DFT results

Task: estimate the hybrid DFT (HSE06) result for the neutral C self-interstitial (C<sub>i</sub>) in Hf<sub>3</sub>C<sub>2</sub>Sb (P6<sub>3</sub>/mmc) (36-atom cell).
Answer: average DOS within approximately ±0.4 eV of the Fermi level 0.259 states/eV per atom

Task: estimate the DD-RSH-CAM result for a F-for-O substitution (F<sub>O</sub>) (2-fold site) in CaP<sub>2</sub>O<sub>4</sub>H<sub>4</sub> (C2/c) (1 in 16).
Answer: calculated energy separation between the highest filled and lowest empty states 5.266 eV, total spin moment per cell 1 Bohr magnetons and maximum local spin moment 0.243 Bohr magnetons

Task: estimate the DFT (r2SCAN) result for CuIn<sub>6</sub>Sb<sub>2</sub>(10-10) (P-62m) (20.4 Å film).
Answer: E<sub>vac</sub> − E<sub>F</sub> 4.2 eV

Q: What does DFT-PBEsol give for a neutral Sc-site vacancy (V<sub>Sc</sub>) (site 3 of 3) in ordered Sc<sub>0.5</sub>Al<sub>0.5</sub>N (Cm) (36-atom cell, from the pure elements)?
A: The formation enthalpy is 8.7 eV.

Q: What does DFT (r2SCAN) give for La3Cu4Zn7 (C2/m)?
A: The unit-cell parameter a is 15.66 Å, the lattice parameter b is 4.373 Å and the c-axis length is 8.902 Å.

Q: What does r²SCAN+D3(BJ) give for a two-dimensional structure of ZrSn<sub>2</sub>S<sub>2</sub>Se<sub>4</sub> (C2/m) (1 layer)?
A: The electron affinity (EA) is 5.6 eV.

Q: What does r²SCAN+rVV10 give for a neutral In-site vacancy (V<sub>In</sub>) (site 1 of 5) in In<sub>5</sub>GaTeSe<sub>5</sub> (P3m1) (36-atom cell) (remark: doubtful: the moment doesn't fit the electron count, so bands are partly filled on this k-mesh)?
A: The total spin moment per cell is 0.750 Bohr magnetons and the maximum local spin moment is 0.103 Bohr magnetons.

Task: estimate the SG4 result for a neutral Y-site vacancy (V<sub>Y</sub>) (site 2 of 2) in La<sub>12</sub>Y<sub>3</sub>Sc (P4/mmm) (32-atom cell).
Answer: average DOS within approximately ±0.4 eV of the Fermi level 1.607 states/eV per atom

Q: What does DFT (r2SCAN) give for Ru<sub>3</sub>Pt<sub>5</sub>(110) (P4/mmm) (5.8 Å film)?
A: The average DOS within approximately ±0.2 eV of the Fermi level is 1.226 states/eV per atom.

Q: What does DFT-PBEsol give for La<sub>2</sub>NiGa<sub>10</sub>(101) (I4/mmm) (8.5 Å film)?
A: The surface energy per unit area is 1.0 J/m2.

Task: estimate the DFT (r2SCAN) result for a neutral P vacancy (site 3 of 3) in Ca2Cu6P5 (I4/mmm) (26-atom cell).
Answer: average DOS within approximately ±0.4 eV of the Fermi level 0.212 states/eV per atom

Q: What does MACE-MPA-0 (machine-learned potential) give for an As-for-Te substitution (As<sub>Te</sub>) (site 5 of 6) in HfMo<sub>3</sub>Se<sub>2</sub>Te<sub>6</sub> (P3m1) (1 in 24) (remark: doubtful: it includes the strain energy of another functional's geometry)?
A: The energy of substitution is 0.7 eV.

Task: estimate the HSE12 result for the (10-10) surface of Y3RhIn2Al3 (P-62m) (6.2 Å film).
Answer: E<sub>vac</sub> − E<sub>F</sub> 3.3 eV

Q: What does r²SCAN+rVV10 give for neutral B in an interstitial position (B<sub>i</sub>) in SrNi<sub>3</sub>Si<sub>2</sub> (P6<sub>3</sub>/mmc) (36-atom cell)?
A: The average DOS within approximately ±0.4 eV of the Fermi level is 0.462 states/eV per atom.

Q: What does SG4 give for the (11-20) surface of Mg3La2Zn3 (R3m) (7.5 Å film)?
A: The average DOS within approximately ±0.2 eV of the Fermi level is 0.751 states/eV per atom.

Task: estimate the vdW-DF result for NaO<sub>3</sub>(010) (Imm2) (10.8 Å film).
Answer: average DOS within approximately ±0.2 eV of the Fermi level 0.362 states/eV per atom